| Crystal | Space group | Method | Remark | ΔHf [eV atom⁻¹] | experimental value |
|---|---|---|---|---|---|
| BaSiF6 | R-3 | RPA@r²SCAN | - | -3.74 | BaSiF6 (R-3m): formation enthalpy = -705.6 kcal/mol (298 K) |
| Cu₂Sb₂SnSr | P-3m1 | LDA | - | -0.28 | - |
| Ge₂Pd₃PtSi₂ | P4mm | r2SCAN | doubtful: it includes the strain energy of another functional's geometry | -0.44 | - |
| Mg₂S₂Se₃Zn₃ | Imm2 | PET-OMat-S (machine-learned potential) | - | -0.96 | - |